Computed values

- Mo solute at the fcc Ir Σ7 (321)[-111] STGB, replacing Ir, 1.21 solute atoms per nm²: PBEsol+SOC + Landauer transport (remark: the same calculation in r2SCAN missed its lab check on pure metals' clean boundaries; the solute hardly binds there; the solute's site lies off the boundary plane; may not be converged) solute-induced increase in specific grain boundary resistance 0.064 fΩ m², RA 0.807 fΩ m², 1 − T̄ (T̄ = mean electron transmission probability) 60.7 %, conductance per area from the Landauer formula 0.7517 ×10¹⁵ S/m²
- amorphous SiO2 with 4.1 OH per nm², band of the wag of CH2 bonded to C and N (mixed with the umbrella of CH3 bonded to C; 2 modes per cell) at the reacting site before the step O-H* + (O)2Hf(NEtMe)2* → (O)3Hf(NEtMe)* + HNEtMe (earlier: Hf(NEtMe)4 binds at O-H and loses NEtMe as HNEtMe, then the grafted group loses NEtMe as HNEtMe to another O-H), 1.5 nm² cell: r2SCAN+rVV10 (remark: one small patch, and a learned potential made the glass) contribution of the assigned motion to the band 55 %
- MoI₄* → MoI₃* + I* on H-precovered, Si-terminated Mo₃Si(110) (14.8 H/nm²), cell cross-section 1.35 nm^2: optB88-vdW//rev-vdW-DF2 (remark: the same calculation in rev-vdW-DF2 missed its lab check on clean surfaces' barriers; the layer rearranges into a higher form than its reference, and a lower one may exist; an adsorbed state may be short-lived) transition-state energy relative to the adsorbed reactant 0.59 eV
- clean InP(110), surface In atom (bonded to 3 P, and to O of the adsorbate; 0.3 Å below the adsorbate-free surface's top heavy atom) beside reacted RuO4 (split into O3Ru (on In and P) and O (on In and P)), 0.68 nm⁻² coverage: HSE06 ΔSCF on r2SCAN+rVV10 geometries (remark: its lab check passed, but had no case like this; its calibration, in a metal, may not carry over; other products may be lower) BE(In 3d5/2) relative to E_vac of the surface prior to adsorption (single-line experimental calibration) 449.04 eV